Calculated properties

The (10-10) surface of wurtzite GaN (film thickness 11.2 Å) was studied in revPBE+D3(BJ) (remark: doubtful: it includes the strain energy of another functional's geometry), where its surface energy equals 2.21 J/m2. Within RPBE+D3, the (11-20) surface of AsBeK4P in R3m (film thickness 8.5 Å) (remark: doubtful: it includes the strain energy of another functional's geometry) is found to have a surface energy of 0.44 J/m2. The (11-20) surface of AuCu2In2Ni in P3m1 (film thickness 6.6 Å) was studied in LDA (remark: doubtful: it includes the strain energy of another functional's geometry), where its surface energy equals 1.43 J/m2. Within PBE, Cl12CsPt2Rb3 in P-4m2 (remark: doubtful) is found to have an electron effective mass of 0.90 m_e. AgO in P42/mmc was studied in r2SCAN, where its density of states within about 0.4 eV of the Fermi level equals 0.482 states/eV per atom. Within LAK, As2B11Si in P1 (well-separated dopants) (remark: doubtful: it includes the strain energy of another functional's geometry) is found to have an interaction energy of the pair (negative for attraction) of 1.179 eV. Within PBE, the (100) surface of orthorhombic Ag3Sn (film thickness 7.2 Å) is found to have a density of states within about 0.2 eV of the Fermi level of 0.303 states/eV per atom. Within HSE06@PBE, a sheet of 2H-SnS2 in P-3m1 (1 layer) is found to have a computed smallest direct gap of 2.661 eV. In the lab, bulk SnS2 (CdI2 type, P-3m1) shows a smallest direct gap of 2.88 eV (single crystal, forbidden direct transitions, optical absorption). Within optB88-vdW, an isolated sheet of BrPV in P3m1 (2-layer slab) (remark: doubtful) is found to have a work function of 5.10 eV. Within PBEsol, the (11-20) surface of SSeZn2 in R3m (film thickness 7.8 Å) is found to have a surface energy of 0.43 J/m2. Within LDA, a Se-for-N substitution (next to 6 Al) in Al3GaN4 in Pm-3m (1/16 substitution) (remark: doubtful: it includes the strain energy of another functional's geometry) is found to have a substitution energy of 7.93 eV. Within PBE+D4, an isolated sheet of Ga2STe (remark: doubtful) is found to have an electron affinity of 4.13 eV. The (111) surface of Cu2Ni in Fm-3m (film thickness 15.9 Å) was studied in WC, where its computed band gap equals 0.00 eV. The (010) surface of marcasite-type NiSb2 (film thickness 6.3 Å) was studied in PBEsol, where its surface energy equals 1.07 J/m2. A neutral F interstitial in beta-Ge3N4 in P63/m (28-atom cell) was studied in PBE, where its largest shift of a host atom equals 0.351 Å. A Bi-for-Pb substitution in PbSe2Sn in R-3m (1/7 substitution) was studied in PBE, where its lattice constant a equals 4.334 Å, its lattice constant c equals 21.34 Å, its mean distance from the doped site to its 6 nearest neighbours equals 3.019 Å and its change in volume per atom equals -0.076 %.